Calculations on C substituting for Ga near the Si3N4/GaN interfaces on both polar faces (Si3N4/GaN interface 1, gallium-polar (0001) orientation of the GaN, 0.5 Å into the GaN) with r²SCAN (remark: one site in one model; shallow levels aren't counted; includes a wider rearrangement of the stack) yield a thermodynamically stable charge state for E_F at the GaN valence band maximum of 1 e and a stable charge q at the GaN conduction-band edge Fermi level position of -1 e.